DFT results

| crystal | system | theory | remark | activation energy Ea (reference: reactants adsorbed separately) [eV] |
|---|---|---|---|---|
| reaction Ru(cod)(CO)3* + O* → Ru(cod)(CO)2* + CO2* on Ru(0001) | cod: 1,5-cyclooctadiene | RPBE//rev-vdW-DF2 | a ligand is bound by another atom than usual; only an estimate, as no saddle converged | 1.73 |